Computed values

## adsorbate-free Cu(111), C atom (bonded to H, C and N; one of 2 alike) of intact adsorbed 1,3-dimethylimidazol-2-ylidene, 1.14 nm⁻² coverage
r2SCAN on r2SCAN+rVV10 geometries results
remark: the hole is probably overscreened in this small cell; a charge-transfer final state, so the main line may lie higher
final-state partial charge on C from Bader analysis, including the charge of the core hole: -0.83 e
adsorbate's uptake of Bader electrons in response to core ionisation (overstates the charge transfer): 0.74

## the reaction Ru(acac)2(CO)2* + O* → Ru(acac)(CO)2* + CH3C(O)2CHC(CH3)O* on Ru(10-15), acac: acetylacetonate
r2SCAN+rVV10//rev-vdW-DF2 results
remark: this method puts whole depositions too far uphill
ΔE of reaction with adsorbates at infinite separation: -2.02 eV

## sublimation 1/2 Al2(C7H10NO)2(Me)4(s) → AlC9H16NO(g) (C7H10NO has SMILES [O-]N=C1CC2CCC1C2), molecular crystal in the C2/c structure, primitive cell of 2 formula units
r2SCAN-D4//rev-vdW-DF2 results
remark: the same calculation in rev-vdW-DF2 missed its lab check on differences between like compounds
electronic sublimation energy (no vibrational corrections): 172.3 kJ mol⁻¹
sublimation enthalpy at 298 K, estimated as the static lattice energy magnitude minus 2RT: 167.3 kJ mol⁻¹

## amorphous Si₃N₄ with surface densities of 4.3 NH₂ and 4.3 NH per nm², reaction C5H7O2* + H2O → Hacac + OH* at a full inhibitor layer of acetylacetone (enol) (bound by Hacac + NH2* → C5H7O2* + NH3; 3.4 per nm²), 1.16 nm² supercell, gas pressure 10 Pa
transition-state theory on ωB97M-V//r2SCAN+rVV10 results
remark: r2SCAN+rVV10 missed its lab check on layers' densities and losses; its edge-sharing tetrahedra may be unusually reactive; one patch of a glass that a learned potential made; the slab has a lower form
Arrhenius activation energy for desorption of the gaseous product at 250 °C: 0.55 eV
log10(k_des/s⁻¹) of the gaseous product at 250 °C: 12.5

## the reaction H2* → 2 H* on Ni/Si-terminated NiSi(111) precovered with 5.2 H per nm², 1.16 nm² cell
harmonic transition-state theory on RPBE//rev-vdW-DF2 results
remark: the layer rearranges into a higher form than its reference, and a lower one may exist; the search may have missed a lower arrangement of the layer
log10 k_b (s⁻¹ per site, unit coverages) at 300 °C: 9.5
base-10 logarithm of the reaction probability per incident gas molecule at 300 °C, if not blocked by the layer: -8.0

## RuAl intermetallic (space group Pm-3m), suspended (111)-oriented film, 1.12 nm in thickness,, 13 atomic layers thick, Al-terminated top and bottom, current in the [10-1] direction at 300 K
RPBE on rescaled r2SCAN geometries results
remark: not checked against measurements
ballistic conductance per unit width at E − E_F = -0.2 eV: 12.4 G₀/nm
ballistic conductance per unit width at E − E_F = -0.1 eV: 11.2 G₀/nm
ballistic conductance per unit width at E − E_F = +0.1 eV: 8.69 G₀/nm
ballistic conductance per unit width at E − E_F = +0.2 eV: 7.42 G₀/nm

## Si, tellurium on a lattice site, q = +2, without phonon-carrier scattering
PBEsol (partly with r2SCAN force constants) + T-matrix and Boltzmann transport results
remark: the same calculation in r2SCAN missed its lab check on dopants that give free carriers
defect concentration giving Δκ_L/κ_L,0 = −10% at room temperature: 3.1e+18 cm^-3
defect concentration giving Δκ_L/κ_L,0 = −50% at room temperature: 7.4e+19 cm^-3

## HfCp2Me2 adsorbed on amorphous SiO2 with 4.1 Si-CH3 per nm², molecular adsorption, coverage 0.69 nm⁻²
ωB97M-V//r2SCAN+rVV10 results
remark: not checked against measurements; one small patch, and a learned potential made the glass
adsorption energy (negative if bound): -0.69 eV

## reduced-density amorphous InGaZnO₄ (ρ = 4.75 g cm⁻³), In atom (bonded to 5 O; to 6 O without the defect; 2.17 Å from the defect) at an O vacancy (charge +2; the missing O was bonded to 2 In, 1 Ga and 1 Zn; nearest metals Ga at 2.1 Å, In at 2.2 Å, In at 2.7 Å, Zn at 2.9 Å and Ga at 3.1 Å)
LAK on r2SCAN geometries results
remark: such values missed their lab check, which had only other elements; a learned potential made the glass; includes a lasting rearrangement of the glass
QCC C_Q for In-115: 376 MHz

## one Cr atom on defect-free freestanding single-layer 1T-ZrS₂
RPBE on r2SCAN+rVV10 geometries results
remark: not checked against measurements; may not be converged; assumes that the spin changes freely
trans-sheet penetration energy barrier measured from the as-landed position: 2.55 eV

## In2O3 (Ia-3) with Ta on 3.12% of the In sites (9.5×10²⁰ cm⁻³), periodic array of neutral dopants, site beside 6 O, at the undoped r2SCAN lattice, site symmetry 2, no spin-orbit coupling
DFT-r2SCAN results
remark: not checked against measurements; another form is close in energy, and other methods may prefer it
mean energy of the second-lowest Ta d level in the conduction band (above the valence band edge): 4.90 eV
bottom of the second-lowest Ta d level in the conduction band (above the valence band edge): 4.69 eV
top of the second-lowest Ta d level in the conduction band (above the valence band edge): 5.18 eV
filling of the second-lowest Ta d level in the conduction band: 0.0 %
share on Ta of the second-lowest Ta d level in the conduction band: 39 %

## bare Mo(110), reaction [C5H13O2Si]* + Ru(EtCp)2 → EtCp* + [C5H13O2Si]Ru(EtCp)* (Ru(EtCp)2 = bis(ethylcyclopentadienyl)ruthenium) at a full inhibitor layer of trimethoxy(propyl)silane (bound by Si(nPr)(OMe)3 → SiC5H13O2* + CH2O* + ½ H2; 2.0 per nm²), 1.54 nm² cell, gas at 10 Pa
transition-state theory on r2SCAN+rVV10 results
remark: not checked against measurements; from a constrained structure, not a true saddle; with estimated vibrations
log10 of the prefactor of the reaction from the adsorbed state in s⁻¹ at 250 °C: 12.9
log10 of the rate constant from the adsorbed state in s⁻¹ at 250 °C: -23.6

## gas-phase dissociative ionization e⁻ + Zn(OH)(acac) → Zn(OH)⁺ + acac + 2 e⁻, acac: acetylacetonato
PBE0-D3(BJ)//ωB97X-D3(BJ) results
remark: not checked against measurements
0 K thermochemical threshold energy: 12.71 eV

## P on Sb's site in free-standing monolayer antimonene (buckled honeycomb)
rev-vdW-DF2 results
remark: not checked against measurements
formation energy when neutral (from black P and solid Sb): 0.17 eV
formation energy when neutral (with Sb from the monolayer itself and the rest from the elements): 0.37 eV

## gas-phase ion-pair formation e⁻ + MgMeCl → MgMe⁺ + Cl⁻ + e⁻
ωB97M-V//ωB97X-D3(BJ) results
remark: not checked against measurements
0 K thermochemical threshold energy: 7.91 eV

## clean monoclinic HfO₂(001), ordered monolayer of the amine C8H19N (R-NH2 → RNH2*, R = octyl), coverage 2.53 molecules nm⁻², 2 per surface cell
rev-vdW-DF2 results
remark: this kind of calculation missed its lab check; such tilts were far too large; includes a rearrangement of the surface
tail tilt ⟨θ⟩ from the surface normal: 63.5 degrees

## ordered Sc₀.₁₂₅Al₀.₈₇₅N (space group Cm), zinc replacing aluminum, alloy with ordered site occupancy, 2a crystallographic site with 4 adjacent nitrogen atoms, 1.91 Å away on average
DFT-r2SCAN results
r_min(Zn–N), charge state q = 0: 1.99 Å
Zn dopant offset from the lattice site at q = 0: 0.12 Å

## the reaction SiF2I* → SiFI* + F* on Si-terminated hexagonal MoSi2(10-11)
optB88-vdW//rev-vdW-DF2 results
remark: the same calculation in rev-vdW-DF2 missed its lab check
forward activation barrier from the adsorbed reactant: 0.27 eV

## 1T-HfS₂ (space group P-3m1), magnesium replacing hafnium
DFT-HSE06 results
remark: a further charge may be stable
highest stable defect charge state: 0.00 e
lowest stable defect charge state: -2 e

## gaseous IrCp(py), name: (cyclopentadienyl)(pyridine)iridium
B2GP-PLYP-D3(BJ)//ωB97X-D3(BJ) results
remark: not checked against measurements; the ion is at best metastable
vertical photodetachment energy of the anion in its rearranged form: 1.32 eV

## Pca2₁ HfO₂ with 6.25% Sc on cation sites and 3.12% F on anion sites, zero stress, single Hf₃₀Sc₂O₆₂F₂ SQS, homogeneous polarization switching via the tetragonal phase
DFT-r2SCAN results
remark: not checked against measurements
energy barrier for polarization reversal: 87.3 meV per formula unit
energy offset of the reversed-polarization state from the starting state, without dopant migration: 6.9 meV per formula unit
P_s = ΔP/2 along the c axis: 49.6 μC/cm²

## clean m-ZrO₂(-111), Si atom (in Cl3Si; bonded to 3 Cl, and to O of the surface) of reacted SiCl4 (split into Cl3Si (on O and Zr) and Cl (on Zr)), 0.75 nm⁻² coverage
r2SCAN ΔSCF on r2SCAN+rVV10 geometries results
remark: not checked against measurements; other products may be lower
Si 2p3/2 BE shift from Si with 4 bonded Cl neighbors in SiCl₄ vapor: -1.41 eV
Si 2p3/2 binding-energy shift excluding final-state relaxation, relative to Si coordinated to 4 Cl in gaseous SiCl₄: -0.32 eV
final-state contribution to the Si 2p3/2 core-level shift relative to Si bonded to 4 Cl in gas-phase SiCl₄: -1.09 eV

## adatom of O on free-standing monolayer WSe2 (2H) under 2% biaxial compression
r2SCAN+rVV10 with spin–orbit coupling results
remark: the same atoms are lower as another defect; such values missed their lab check
acceptor ionization energy (0/-1): 1.80 eV
(0/-1) thermodynamic transition level below the conduction band edge: -0.37 eV
ε(0/-1) vs. vacuum: -3.23 eV

## an isolated pair of neutral C and La atoms, lowest electronic state found
scalar-relativistic r2SCAN results
highest occupied molecular orbital (HOMO) energy at r = 0.15 Å: -1.77 eV
highest occupied molecular orbital (HOMO) energy at r = 0.2 Å: -1.95 eV
highest occupied molecular orbital (HOMO) energy at r = 0.25 Å: -1.57 eV
highest occupied molecular orbital (HOMO) energy at r = 0.3 Å: -3.26 eV
highest occupied molecular orbital (HOMO) energy at r = 0.35 Å: -1.26 eV
highest occupied molecular orbital (HOMO) energy at r = 0.4 Å: -2.69 eV

## gaseous Ir(OMe)⁺, quartet, cation of: methoxoiridium
ωB97M-V//ωB97X-D3(BJ) results
remark: the doublet is spin-contaminated, so the true gap may differ much
ΔE_elec (doublet − quartet): 0.24 eV

## thermal ALD of Ir on Ir(111) using sequential pulses of Ir(EtCp)(CHD), O₃ and H₂, doses: 10 Pa for 2 s then 100 Pa for 10 s then 100 Pa for 10 s, with 5 s purges, chd: 1,3-cyclohexadiene
a mean-field microkinetic model on rev-vdW-DF2 (worse than guessing on published processes) results
remark: this model missed its lab check; the model has no sink for the precursor's carbon, so any that stays limits growth; etching; that may be false, as this functional puts deposition too far uphill; etching may be this functional's error
net growth per cycle (GPC) of Ir at 400 °C: -0.41 atoms/nm²

## amorphous indium zinc oxide with an atomic In:Zn ratio of 1:1, H atom (neighbours Zn at 1.66 Å (which has 4 O), In at 2.22 Å (5 O); nearest O at 2.16 and 2.45 Å) with the most spin in its sphere at interstitial H (charge 0; as H on metal; nearest metals Zn at 1.7 Å, In at 2.2 Å, Zn at 2.3 Å, In at 2.6 Å and Zn at 2.9 Å)
DFT-r2SCAN results
remark: a learned potential made the glass; the structure isn't a minimum in HSE06; this form is never the stable one in HSE06
s-orbital spin population in the atom's PAW sphere: 0.172 electrons

## amorphous indium zinc oxide with an atomic In:Zn ratio of 2:1, O atom (neighbours In at 2.13 Å (which has 6 O), In at 2.13 Å (4 O), In at 2.14 Å (6 O), In at 2.31 Å (6 O); 3.58 Å from the defect) at an O vacancy (charge +1; the missing O was bonded to 4 In; nearest metals In at 2.0 Å, In at 2.3 Å, In at 2.4 Å, In at 2.8 Å and Zn at 3.7 Å)
LAK on r2SCAN geometries results
remark: a learned potential made the glass; the structure isn't a minimum in HSE06; it may ionize in a larger cell; this form is never the stable one in HSE06
s-orbital spin population in the atom's PAW sphere: 0.004 electrons
p-orbital spin population in the atom's PAW sphere: 0.036 electrons

## tantalum iodide TaI₄ (space group P-1)
rev-vdW-DF2 results
remark: not checked against measurements
E_f (from solid Ta and I₂ gas): -0.75 eV atom⁻¹

## α-AlF₃ (space group R-3c), silicon at an interstitial site
DFT-r2SCAN results
remark: this charge state isn't settled
r_min(Si–F), charge state q = +4: 1.67 Å
r_min(Si–F), charge state q = +2: 2.08 Å
r_min(Si–F), charge state q = 0: 1.59 Å
r_min(Si–F), charge state q = -1: 1.64 Å
r_min(Si–F), charge state q = -2: 1.67 Å

## zinc oxide ZnO, tin replacing zinc paired with a zinc vacancy defect, net charge +2, S = 1 spin state, roughly Cs-symmetric
DFT-HSE06 results
total spin-up minus spin-down population of the O atoms: 1.96 electrons
total spin-up minus spin-down population of the Sn atoms: 0.00 electrons
total spin-up minus spin-down population of the Zn atoms: 0.04 electrons

## ScAl intermetallic (space group Pm-3m), randomly distributed substitutional Al on Sc sites, Sc-site fraction 12%, overall site fraction 6.1/100
r2SCAN on PBEsol geometries results
remark: many defects may have changed form on relaxing; a cell changed shape, which a film might not allow
Fermi-level DOS per atom: 0.49 states/(eV atom)